First-principles data

Formula, Space group, Case, Method, Remark, Result
LuTe₃, Cmcm, r2SCAN-optimized geometry with lattice parameters a < c < b, r²SCAN + SOC, "without dispersion, so weakly bound layers or chains may lie too far apart", ballistic conductance per unit area across the (111) plane 0.407 ×10¹⁵ S/m²
Lu₅In₃, P6₃/mcm, structure optimized with r2SCAN, PBEsol, "a lower, magnetic state may exist", ballistic conductance per unit area across the (0001) plane 0.313 ×10¹⁵ S/m²; ballistic conductance per unit area across the (10-10) plane 0.273 ×10¹⁵ S/m²; ballistic conductance per unit area across the (11-20) plane 0.281 ×10¹⁵ S/m²; ballistic conductance per unit area across the (10-11) plane 0.308 ×10¹⁵ S/m²
YRh3, P63/mmc, r2SCAN structure, PBEsol, -, ballistic conductance per unit area across the (0001) plane 0.455 ×10¹⁵ S/m²; ballistic conductance per unit area across the (10-10) plane 0.582 ×10¹⁵ S/m²; ballistic conductance per unit area across the (11-20) plane 0.606 ×10¹⁵ S/m²; ballistic conductance per unit area across the (10-11) plane 0.584 ×10¹⁵ S/m²
ThCr2Si2-type ScCo₂Si₂, -, structure optimized with r2SCAN, r²SCAN, -, ballistic conductance per unit area across the (001) plane 0.629 ×10¹⁵ S/m²; ballistic conductance per unit area across the (100) plane 0.458 ×10¹⁵ S/m²; ballistic conductance per unit area across the (110) plane 0.443 ×10¹⁵ S/m²; ballistic conductance per unit area across the (101) plane 0.484 ×10¹⁵ S/m²; ballistic conductance per unit area across the (111) plane 0.468 ×10¹⁵ S/m²
TiIrGe, Pnma, "r2SCAN-relaxed structure, b < a < c", LAK, -, ballistic conductance per unit area across the (001) plane 0.508 ×10¹⁵ S/m²; ballistic conductance per unit area across the (100) plane 0.373 ×10¹⁵ S/m²; ballistic conductance per unit area across the (010) plane 0.413 ×10¹⁵ S/m²; ballistic conductance per unit area across the (110) plane 0.388 ×10¹⁵ S/m²; ballistic conductance per unit area across the (101) plane 0.449 ×10¹⁵ S/m²; ballistic conductance per unit area across the (011) plane 0.450 ×10¹⁵ S/m²
Ti2Ag, I4/mmm, r2SCAN structure, LAK, -, ballistic conductance per unit area across the (001) plane 0.581 ×10¹⁵ S/m²; ballistic conductance per unit area across the (100) plane 0.419 ×10¹⁵ S/m²; ballistic conductance per unit area across the (110) plane 0.441 ×10¹⁵ S/m²; ballistic conductance per unit area across the (101) plane 0.433 ×10¹⁵ S/m²; ballistic conductance per unit area across the (111) plane 0.456 ×10¹⁵ S/m²
Y₂ReC₂, Pnma, "r2SCAN-relaxed structure, b < a < c", r²SCAN, -, ballistic conductance per unit area across the (111) plane 0.298 ×10¹⁵ S/m²
Pu2C3-type La₂C₃, -, structure optimized with r2SCAN, LAK, -, ballistic conductance per unit area across the (001) plane 0.147 ×10¹⁵ S/m²; ballistic conductance per unit area across the (110) plane 0.146 ×10¹⁵ S/m²; ballistic conductance per unit area across the (111) plane 0.146 ×10¹⁵ S/m²
Lu₂Ni₂Al, Immm, "r2SCAN-relaxed structure, a < b < c", LAK, -, ballistic conductance per unit area across the (001) plane 0.525 ×10¹⁵ S/m²; ballistic conductance per unit area across the (100) plane 0.673 ×10¹⁵ S/m²; ballistic conductance per unit area across the (010) plane 0.343 ×10¹⁵ S/m²; ballistic conductance per unit area across the (110) plane 0.593 ×10¹⁵ S/m²; ballistic conductance per unit area across the (101) plane 0.687 ×10¹⁵ S/m²; ballistic conductance per unit area across the (011) plane 0.406 ×10¹⁵ S/m²
Li₂RhIn, F-43m, structure optimized with r2SCAN, LAK, -, ballistic conductance per unit area across the (001) plane 0.737 ×10¹⁵ S/m²; ballistic conductance per unit area across the (110) plane 0.694 ×10¹⁵ S/m²; ballistic conductance per unit area across the (111) plane 0.698 ×10¹⁵ S/m²
MoNi3, Pmmn, with the a axis shorter than b, TASK, not checked against measurements, ballistic conductance per unit area across the (001) plane 0.391 ×10¹⁵ S/m²; ballistic conductance per unit area across the (100) plane 0.466 ×10¹⁵ S/m²; ballistic conductance per unit area across the (010) plane 1.21 ×10¹⁵ S/m²; ballistic conductance per unit area across the (110) plane 0.834 ×10¹⁵ S/m²; ballistic conductance per unit area across the (101) plane 0.456 ×10¹⁵ S/m²; ballistic conductance per unit area across the (011) plane 0.837 ×10¹⁵ S/m²
ZrCd, P4/nmm, r2SCAN structure, LAK, -, ballistic conductance per unit area across the (001) plane 0.354 ×10¹⁵ S/m²; ballistic conductance per unit area across the (100) plane 0.584 ×10¹⁵ S/m²; ballistic conductance per unit area across the (110) plane 0.626 ×10¹⁵ S/m²; ballistic conductance per unit area across the (101) plane 0.576 ×10¹⁵ S/m²; ballistic conductance per unit area across the (111) plane 0.622 ×10¹⁵ S/m²
cubic CsAuCl₃, -, structure optimized with r2SCAN, HSE06, "without dispersion, so weakly bound layers or chains may lie too far apart", ballistic conductance per unit area across the (001) plane 0.210 ×10¹⁵ S/m²; ballistic conductance per unit area across the (110) plane 0.248 ×10¹⁵ S/m²; ballistic conductance per unit area across the (111) plane 0.257 ×10¹⁵ S/m²
Sr₃Sn₅, Cmcm, "r2SCAN-relaxed structure, b < a < c", r²SCAN + SOC, -, ballistic conductance per unit area across the (111) plane 0.227 ×10¹⁵ S/m²
filled β-Mn-type Mo₃Ni₂N, -, structure optimized with r2SCAN, HSE06, -, ballistic conductance per unit area across the (001) plane 0.186 ×10¹⁵ S/m²; ballistic conductance per unit area across the (110) plane 0.169 ×10¹⁵ S/m²; ballistic conductance per unit area across the (111) plane 0.173 ×10¹⁵ S/m²
HfGa, Pbcm, "r2SCAN structure, axes c < b < a", HSE06, -, ballistic conductance per unit area across the (001) plane 0.331 ×10¹⁵ S/m²; ballistic conductance per unit area across the (100) plane 0.0930 ×10¹⁵ S/m²; ballistic conductance per unit area across the (010) plane 0.254 ×10¹⁵ S/m²; ballistic conductance per unit area across the (110) plane 0.202 ×10¹⁵ S/m²; ballistic conductance per unit area across the (101) plane 0.293 ×10¹⁵ S/m²; ballistic conductance per unit area across the (011) plane 0.311 ×10¹⁵ S/m²
NiZnSb, F-43m, -, HSE06, not checked against measurements, ballistic conductance per unit area across the (001) plane 0.750 ×10¹⁵ S/m²; ballistic conductance per unit area across the (110) plane 0.741 ×10¹⁵ S/m²; ballistic conductance per unit area across the (111) plane 0.783 ×10¹⁵ S/m²; average Sharvin conductance per unit area over all plane orientations 0.759 ×10¹⁵ S/m²
Hg3NbF6, P-31m, r2SCAN structure, r²SCAN, "without dispersion, so weakly bound layers or chains may lie too far apart", ballistic conductance per unit area across the (0001) plane 0.00392 ×10¹⁵ S/m²; ballistic conductance per unit area across the (10-10) plane 0.388 ×10¹⁵ S/m²; ballistic conductance per unit area across the (11-20) plane 0.387 ×10¹⁵ S/m²; ballistic conductance per unit area across the (10-11) plane 0.335 ×10¹⁵ S/m²
CaAg₂Ge₂, I4/mmm, structure optimized with r2SCAN, r²SCAN, -, ballistic conductance per unit area across the (001) plane 0.558 ×10¹⁵ S/m²; ballistic conductance per unit area across the (100) plane 0.422 ×10¹⁵ S/m²; ballistic conductance per unit area across the (110) plane 0.441 ×10¹⁵ S/m²; ballistic conductance per unit area across the (101) plane 0.450 ×10¹⁵ S/m²; ballistic conductance per unit area across the (111) plane 0.446 ×10¹⁵ S/m²
LaB₆, Pm-3m, structure optimized with r2SCAN, PBEsol, -, ballistic conductance per unit area across the (001) plane 0.480 ×10¹⁵ S/m²; ballistic conductance per unit area across the (110) plane 0.445 ×10¹⁵ S/m²; ballistic conductance per unit area across the (111) plane 0.455 ×10¹⁵ S/m²
D022 TaNi₃, I4/mmm, -, TASK, not checked against measurements, ballistic conductance per unit area across the (001) plane 0.516 ×10¹⁵ S/m²; ballistic conductance per unit area across the (100) plane 0.551 ×10¹⁵ S/m²; ballistic conductance per unit area across the (110) plane 0.599 ×10¹⁵ S/m²; ballistic conductance per unit area across the (101) plane 0.544 ×10¹⁵ S/m²; ballistic conductance per unit area across the (111) plane 0.590 ×10¹⁵ S/m²; average Sharvin conductance per unit area over all plane orientations 0.560 ×10¹⁵ S/m²
CrB-type YSi, -, -, LAK, not checked against measurements, ballistic conductance per unit area across the (111) plane 0.514 ×10¹⁵ S/m²; average Sharvin conductance per unit area over all plane orientations 0.419 ×10¹⁵ S/m²
YAgSb₂, P4/nmm, structure optimized with r2SCAN, LAK, -, ballistic conductance per unit area across the (001) plane 0.127 ×10¹⁵ S/m²; ballistic conductance per unit area across the (100) plane 0.388 ×10¹⁵ S/m²; ballistic conductance per unit area across the (110) plane 0.344 ×10¹⁵ S/m²; ballistic conductance per unit area across the (101) plane 0.367 ×10¹⁵ S/m²; ballistic conductance per unit area across the (111) plane 0.333 ×10¹⁵ S/m²
Li₂AuGa, F-43m, -, RPBE, not checked against measurements, ballistic conductance per unit area across the (001) plane 0.803 ×10¹⁵ S/m²; ballistic conductance per unit area across the (110) plane 0.780 ×10¹⁵ S/m²; ballistic conductance per unit area across the (111) plane 0.796 ×10¹⁵ S/m²; average Sharvin conductance per unit area over all plane orientations 0.792 ×10¹⁵ S/m²